r²SCAN predicts that CaSm4Pd2Sb (space group I4/mcm) (remark: 4f moments left out) has a magnetic moment per atom of 0.00 μ_B/atom.

r²SCAN gives CrNiSi2 (space group P21) a magnetic moment per atom of 0.00 μ_B/atom.

r²SCAN+rVV10 gives ZnBeS2 (space group R3m) a magnetic moment per atom of 0.00 μ_B/atom.

GGA-PBE gives ZrPd2Au (space group I4/mmm) a magnetic moment per atom of 0.00 μ_B/atom.

r²SCAN gives covellite CuS (space group P63/mmc) a magnetic moment per atom of 0.00 μ_B/atom.

r²SCAN+rVV10 predicts that LiAcTe2 (space group P3m1) has a magnetic moment per atom of 0.00 μ_B/atom.

r²SCAN predicts that KBaCa2Sb2F (space group P4/nmm) has a magnetic moment per atom of 0.00 μ_B/atom.

r²SCAN+rVV10 predicts that NaZn3AlS5 (space group Cmc21) has a magnetic moment per atom of 0.00 μ_B/atom.

HSE06+D3 predicts that CsNaMg(CO3)2 (space group R-3) has a magnetic moment per atom of 0.00 μ_B/atom.

r²SCAN+rVV10 predicts that EuPb2Bi2 (space group P-3m1) (remark: the magnetic order is undecided) has a magnetic moment per atom of 1.40 μ_B/atom.

r²SCAN+rVV10 gives PbBr4 (space group P-1) a magnetic moment per atom of 0.00 μ_B/atom.

r²SCAN+rVV10 predicts that Li4SnSe4 (space group Pnma) has a magnetic moment per atom of 0.00 μ_B/atom.